First-principles data

Compound & Space group & System & Functional & Remark & Result \\
\hline
In-Ga-Zn oxide (amorphous, 1:4:1 metal atomic ratio) & - & O atom (bonded to 1 In and 2 Ga; 2.86 Å from the defect) at an O vacancy holding two H (charge +2; as one H on metal and a hydroxyl; the missing O was bonded to 1 In and 2 Ga; nearest metals Ga at 1.6 Å, Ga at 2.0 Å, In at 2.6 Å, Ga at 3.2 Å and Ga at 3.3 Å) & r²SCAN & not checked against measurements; a learned potential made the glass; without the cell's charged background, about 0.2 eV higher per unit of positive charge; with the core hole its sign may differ & initial-state contribution to the O 1s binding energy shift from the average over O atoms in the defect-free film -0.23 eV; change in the atom's initial-state O 1s binding energy on introducing the defect 0.05 eV \\
process H2O2 + Si(OH)(GeH3)(SiH3)2 → H2O + Si(OH)(GeH3)(SiH3)(OSiH3) in the aqueous phase & - & 1 molar in pure water, molecules treated as undissociated, explicit solvent omitted & LC-ωPBE-D3(BJ)/SMD//B3LYP-D4 & checked against only a few measurements & reaction Gibbs energy Δ_rG at 25 °C -507.4 kJ/mol \\
H-covered Si(001)-2×1, with one Ge atom just under the site & - & reaction SiH4(g) + H* → SiH3* + H2(g) (exchange with a surface group; the molecule's Si atom gives one of its own H atoms to the leaving group, and takes the surface's) at a surface Si atom, 2.36 nm² cell & transition-state theory on r²SCAN+rVV10 & not checked against measurements; a lower path may exist & log10 of the gas-surface reaction rate in s⁻¹ per free site at a reactant gas pressure of 1 Torr and 400 °C -11.1; log10 of the gas-surface reaction rate in s⁻¹ per free site at a reactant gas pressure of 1 Torr and 600 °C -7.2; log10 of the gas-surface reaction rate in s⁻¹ per free site at a reactant gas pressure of 1 Torr and 800 °C -4.7; log10 of the gas-surface reaction rate in s⁻¹ per free site at a reactant gas pressure of 1 Torr and 1000 °C -2.9 \\
amorphous SiO2 with 4.1 OH per nm² & - & reaction O-H* + MoCl5 → O-MoCl4* + HCl at a full inhibitor layer of CF3COOH (bound by CF3COOH + OH* → C2O2F3* + H2O; 3.4 per nm²), 1.45 nm² cell & r²SCAN+rVV10 & one patch of a glass that a learned potential made; the slab has a lower form & reacting H–Cl bond distance at the saddle point 1.42 Å; reacting Mo–O bond distance at the saddle point 2.11 Å; reacting O–H bond distance at the saddle point 1.38 Å; reacting Mo–Cl bond distance at the saddle point 2.63 Å \\
electron-induced dipolar dissociation of gaseous GeOCl into Cl⁻ and GeO⁺ & - & - & PBE0-D3(BJ)//ωB97X-D3(BJ) & not checked against measurements & thermochemical threshold E_th(0 K) 8.79 eV \\
clean TiN(100) & - & surface N atom (bonded to 5 Ti, and to Ga of the adsorbate; 0.1 Å above the adsorbate-free surface's top heavy atom) beside intact adsorbed GaEt3, areal coverage of 0.86 per square nanometer & RPBE ΔSCF on r²SCAN+rVV10 geometries & its lab check passed, but had no case like this & N 1s binding energy (referenced to the Fermi level, calibrated to one measured line) 397.17 eV; N 1s core-level shift with respect to the substrate line -0.05 eV \\
a-Al2O3 (7.2 OH/nm²) & - & C atom (in C8H25MoN4; bonded to 3 H and N; one of 8 alike) of reacted Mo(NMe2)4 (turned into C8H25MoN4 (with H from the slab, on O)), areal coverage of 0.90 per square nanometer & r²SCAN ΔSCF on r²SCAN+rVV10 geometries & its lab check passed, but had no case like this; one small patch, and a learned potential made the glass; the surface is metastable, as it has a lower form; other products may be lower & C 1s binding energy (referenced to the vacuum level of the adsorbate-free surface, calibrated to one measured line) 291.25 eV \\
gaseous SiCl3CH2CHCH2 & - & 10 Pa in 100 Pa N2 & unimolecular rate theory on ωB97M-V//PBE0-D3(BJ) & this method missed its lab check on main-group rates; faster routes may be missing & log10 of an upper bound on the total one-step unimolecular decomposition rate in s⁻¹ at 100 °C -27.1; log10 of an upper bound on the total one-step unimolecular decomposition rate in s⁻¹ at 200 °C -17.4; log10 of an upper bound on the total one-step unimolecular decomposition rate in s⁻¹ at 300 °C -11.0; log10 of an upper bound on the total one-step unimolecular decomposition rate in s⁻¹ at 400 °C -6.6; temperature at which the upper bound on the total single-step unimolecular decomposition rate constant reaches 0.01 s⁻¹ 545 °C \\
La2RhSi3 & P6/mmm & r2SCAN-relaxed structure & r²SCAN + SOC & - & a-axis ρ₀λ figure of merit in the constant-mean-free-path approximation 36.1 ×10⁻¹⁶ Ω m²; (ρ₀λ)_c, constant mean free path 25.4 ×10⁻¹⁶ Ω m²; ρλ (constant λ, from direction-averaged σ) 31.7 ×10⁻¹⁶ Ω m² \\
diamond cubic Si & Fd-3m & germanium–zinc defect pair (GeSi–ZnSi), charge +1, spin 3/2, about C3v symmetry, nucleus: Zn with 3 Si at 2.44 to 2.45 Å and 1 Ge at 2.49 Å, part of the defect and with the most spin & r²SCAN on HSE06 geometries & the ground state is unsure; probably depends on the cell's size; sensitive to the k-mesh & C_Q(⁶⁷Zn) 5.83 MHz; Voronoi spin population of the atom 0.287 electrons \\
beta-N4Si3 & - & titanium–vacancy defect pair (TiSi–VN), charge -3, spin 1, on the N site with 3 Si at a mean 1.74 Å, about Cs symmetry, nucleus: Si with 4 N at 1.71 to 1.75 Å, 5.14 Å from the atom with the most spin, mean of 2 alike & HSE06 & the ground state is unsure & Voronoi spin population of the atom 0.003 electrons; s contribution to the site's PAW-sphere spin magnetisation 0.001 electrons; atomic p spin population ρ_p (PAW sphere) 0.001 electrons \\
GaInO4Zn & P2/m & antisite gallium on the indium sublattice (GaIn), row-ordered Ga/Zn, charge state 0, at the In site coordinated by 6 O (2.17–2.23 Å) & r²SCAN & - & Bader atomic charge at a single Ga site (distance to defect centre: 0.0 Å) 1.95 e; 4-atom average of the O net atomic charge (Bader) at 2.0 Å from the defect center -1.28 e; 2-atom average of the O net atomic charge (Bader) at 2.1 Å from the defect center -1.30 e; 2-atom average of the In net atomic charge (Bader) at 3.2 Å from the defect center 1.93 e; 4-atom average of the In net atomic charge (Bader) at 3.3 Å from the defect center 1.94 e; 2-atom average of the O net atomic charge (Bader) at 3.4 Å from the defect center -1.29 e \\
gas-phase dissociative electron attachment e⁻ + SiH2(NMe2)2 → SiH2(NMe2) + NMe2⁻ & - & - & ωB97M-V//ωB97X-D3(BJ) & not checked against measurements & thermochemical threshold E_th(0 K) 3.52 eV \\
Ti in place of Al at the 180° domain wall on (10-10) in wurtzite AlN & - & the zigzag inversion boundary IDB*, charge +1, one defect per 93 Å² of wall, wall moving held flat & PBEsol on r²SCAN+rVV10 geometries & not checked against measurements; uncorrected for its images' field, which can attract the wall & energy barrier for the DW to step through the point defect, easy direction of motion 2.608 eV; energy barrier for the DW to step through the point defect, hard direction of motion 2.638 eV; E_a for domain-wall motion past the defect (overall, easy direction) 2.939 eV; overall energy barrier for the domain wall to pass the defect, harder direction 2.983 eV \\
In-Ga-Zn oxide (amorphous, 5:1:6 metal atomic ratio) & - & In atom (bonded to 6 O; 3.47 Å from the defect) at an O vacancy (charge +2; the missing O was bonded to 2 In and 1 Zn; nearest metals Zn at 2.1 Å, In at 2.4 Å, In at 2.4 Å, Zn at 3.0 Å and In at 3.3 Å) & HSE06 on r²SCAN geometries & such values missed their lab check, which had only other elements; a learned potential made the glass; includes a lasting rearrangement of the glass & indium-115 quadrupolar coupling C_Q -319 MHz \\
O dangling bond (backed by one Si) with added H near the interface of SiO2 on Si(001) (model 3) & - & within non-crystalline SiO2, 5.4 Å from interface no. 1 & HSE06 & one site in one model; a lower structure may be missing; this method missed its lab check & energy released on binding a free H atom, with the defect in charge state 0 both before and after 5.42 eV; dissociation energy to release a free H atom with the Fermi level at the VBM of Si (positive if bound) 5.32 eV; binding energy relative to an isolated H atom with the Fermi level at Si midgap (positive = bound) 4.76 eV; E_bind (isolated H atom reference, E_F = E_CBM(Si), > 0 if bound) 4.19 eV \\
atomic N adsorbed on Ir(111), with a quarter layer of O in fcc hollows (2×2) & - & surface concentration 0.98E14 cm-2 & vdW-DF2 & not checked against measurements & adsorption energy E_ads (negative = exothermic) -4.42 eV; adsorption energy E_ads, with ½ E(N2) as the adsorbate reference 0.70 eV \\
m-HfO2 & - & titanium interstitial defect (Ti_i), total magnetic moment 1 μB for q = +3 and 0 μB for q = +2 & r²SCAN & the spin is unsure; such values missed their lab check & spectral width of the emission at T = 0 K (e⁻ capture, initial q = +3) 0.45 eV \\
O-vacancy defect near the interface of an amorphous Al2O3 film on amorphous InGa3Zn2O8 & - & 4-coordinated site (all Al) in amorphous Al2O3, 5.2 Å away from interface 1 & HSE06 & one site in one model; a lower structure may be missing; this method missed its lab check & effective correlation energy U_eff at charge state +1 -0.03 eV \\
the aqueous equilibrium [GeCl3(OH)] + Cl⁻ + H⁺ ⇌ [GeCl4(H2O)] & - & - & PBE0-D3(BJ)/SMD//B3LYP-D4 with 12 explicit outer waters & not checked against measurements, and ωB97M-V/SMD's mean absolute error on binding constants is 1.8 log units; a structure keeps a stray imaginary mode; a species often fell apart among outer waters & log K value for the reaction at 25 °C -6.8 \\
transition state of the gas-phase reaction RuCp2 + Si(NH2)4 → Ru(NH2)Cp + Si(NH2)3(cyclo[CHCHCHCHCH]) & - & singlet path, step 2 of 2; second reactant: a molecular model of an amino group; surface modeled: silicon nitride & ωB97X-D3(BJ) & another of the model's groups binds in the highest saddle, which may lie too low & imaginary frequency magnitude 45 cm-1; ruthenium–nitrogen interatomic distance for the additional bond joining the reactants 2.17 Å; Mayer bond order of the additional Ru–N bond between the two reactants 0.40; Hirshfeld fragment charge (first reactant) 0.07 e \\
Cu replacing Ni at the Σ9 (221) symmetric tilt boundary about [1-10] in CsCl-type NiAl & - & substitutional at a Ni site 2.8 Å from the GB plane, one solute per 0.74 nm² & r²SCAN & not checked against measurements & E_seg relative to a substitutional site in bulk NiAl (negative if bound) -0.14 eV \\
Al(hfac) adsorbed on Ru(0001) & - & hfac: hexafluoroacetylacetonate & rev-vdW-DF2 & - & maximum C-F bond length within the adsorbate 1.38 Å \\
Pt_Pd in free-standing monolayer penta-PdSe2 & - & - & r²SCAN+rVV10 & a lower bound, as the guest's own compounds aren't counted; not checked against measurements & ΔE_f, neutral charge state, Se-rich, Pt supplied by fcc Pt -0.54 eV; ΔE_f, neutral charge state, Pd-rich, Pt supplied by fcc Pt -0.03 eV \\
the aqueous equilibrium [TaO(OH)3(H2O)2] + H4SiO4 ⇌ [Ta(H3SiO4)(OH)4(H2O)] + H2O & - & ligand, in any protonation state: silicate & PBE0-D3(BJ)/SMD//B3LYP-D4 with 12 explicit outer waters & not checked against measurements, and ωB97M-V/SMD's mean absolute error on binding constants is 1.8 log units & log K value for the reaction at 25 °C 3.6 \\
anatase TiO2 & I41/amd & Ge on Ti's site, in its lowest form at each charge & HSE06 & an unsure charge correction; the supercell may bias an open shell's anisotropy; not checked against measurements & change in defect formation energy at +1.5% volumetric strain under hydrostatic deformation, charge state +1, Fermi level at the VBM 3 meV; ΔE_form (+2% biaxial strain, (001) plane, q = +1, E_F at VBM) 41 meV; strain-induced shift in formation energy for the lowest-energy defect orientation, uniaxial stress along [100], +1% strain, q = +1, E_F = E_VBM -7 meV \\
the product complex of the gas-phase protolysis Rh(EtCp)(CO)2 + HI → RhI(CO)2 + EtCpH & - & singlet; EtCpH: 1-ethylcyclopentadiene & ωB97M-V//ωB97X-D3(BJ) & not checked against measurements & enthalpy relative to the separated reactants at 298 K -53.5 kJ/mol \\
aqueous cleavage of the Si-N bond of SiH3-NHSiH3 (a cluster model of hydrogen-rich nitride or polysilazane) by F⁻ & - & explicit solvation by 3 further H2O, 1 mol dm⁻³ etchant, by an associative mechanism & LC-ωPBE-D3(BJ)/SMD//B3LYP-D4 & this method missed its lab check; the change with temperature is unreliable; rough, as its top isn't a saddle; ωB97M-V's Si-N barriers are far below those from measured etch rates & log10 k (Eyring, per bond, k in s⁻¹, 80 °C, 1 M etchant) -0.5 \\
Co(0001) with adsorbed cyclo-C(CHC)CHCHCHCH & - & - & rev-vdW-DF2 & - & net charge of the adsorbed species by Bader analysis -0.97 e; work function change upon adsorption at one adsorbate per 0.85 nm² -0.98 eV; largest harmonic frequency of the adsorbed species 3082 cm-1 \\
CW & P-6m2 & Mo in solid solution, chemical-potential range limited by precipitation of the pure elements or by vacancies forming spontaneously, without other compounds as competing phases & r²SCAN & not checked against measurements & activation energy for interstitial diffusion at equilibrium under W-rich conditions, referenced to the most stable site 13.47 eV; activation energy for interstitial diffusion at equilibrium under C-rich conditions, referenced to the most stable site 13.93 eV \\
elementary step SiClF* → SiF* + Cl* at the Co/Si-terminated (100) surface of CoSi & - & - & rev-vdW-DF2 & this method missed its lab check; the saddle has no imaginary mode on a rigid slab & forward activation barrier from the adsorbed reactant 0.36 eV \\
HF adsorption on GaN(0001) covered by NH2 on 0.75 and NH3 on 0.25 of the top Ga atoms & - & coverage 0.95 per nm², reacted: split into F (on Ga) and H (on N), 1 F-H bond opened & r²SCAN+rVV10 & not checked against measurements; the slab has an unscreened polarization field; other products may be lower & ΔE_ads, reactive, from the gas phase (exothermic < 0) -1.44 eV \\